At the HSEsol level, Ag2InBS4 in #82 shows a ΔEf of -0.45 eV/atom.
According to r²SCAN+rVV10, against HSE06's band edges, tellurium substituting for iodine in AcH2I in #164 has a donor level below the CBM of 1.97 eV, an acceptor ionization energy of 1.54 eV and an ionization energy of the deepest defect level, measured from the nearer band edge of 1.54 eV.
According to RPBE, a (201)-oriented surface of Ho2Cu2Zn in #127 has a RPBE adsorption energy of H of -0.641 eV, a RPBE adsorption energy of CO of -1.09 eV and a difference in adsorption energy (H minus CO) calculated with the RPBE functional of 0.45 eV.
According to HSE06 (on a learned potential's structures, which DFT didn't relax again where its forces were small, with any size correction from that potential's own relaxations, and in HSE06's lattice), ZnMoO4 in #13 (remark: here with no correction for the supercell's size) has a HSE06 migration energy for vacancy-mediated O diffusion along the most favorable pathway of 1.14 eV.
At the r2SCAN meta-GGA level, La6Fe9Al5 in #140 (remark: the magnetic order is undecided) shows a maximum on-site magnetic moment of 2.77 Bohr magnetons, a magnetization of 0.62 T, an absolute spin polarisation at the Fermi level of 27 % and an energy gain of the FM state over the most stable alternative spin configuration of 2 meV per magnetic atom.
At the r2SCAN meta-GGA level, Ba4Ru6O19 in #197 shows a ΔEf of -1.77 eV/atom.
At the r²SCAN+rVV10 level, Zn2NI in #62 shows a magnetization M of 0.00 μ_B/atom.
At the r2SCAN meta-GGA level, a (10-11)-oriented surface of Li2CaO2 in #164 (remark: about 0.3 eV less on a face of like energy) shows a semi-local DFT ionization potential (IP) of 4.30 eV.